Calculated properties

Calculations on the (321) facet of CaAs2 (I4122) with r2SCAN yield a surface energy of 0.39 J/m2.